Calculated properties

Compound & Symmetry & System & Theory & Remark & Result & experiment \\
\hline
Ag$_6$Mo$_{10}$O$_{33}$ & #2 & - & B3LYP & it relaxed far from the starting structure & electronic permittivity 3.80 & - \\
fluorite TbO$_2$ & #225 & 4f in valence & r²SCAN+rVV10 & - & lattice constant a 5.249 Å & a = 5.22 Å (fluorite type) \\